Calculated properties

At the LDA level, tetragonal Rb3FeO4 [I4/mmm] (at the lattice parameters of K3FeO4) shows a maximum spin magnetic moment on a single atom of 2.668 Bohr magnetons.

At the PBEsol level, tetragonal ordered NbMn2Ge0.5Si0.5 [P4/mmm] shows a DOS within ~0.2 eV of EF of 0.934 states/eV per atom, a spin polarisation in the vicinity of the Fermi level of -48.86 %, an arithmetic mean of the Voigt and Reuss shear moduli of 97.94 GPa, a Young's modulus E in the Hill approximation of 257.7 GPa, a stiffness matrix element C11 of 352.2 GPa and a stiffness matrix element C12 of 160.7 GPa.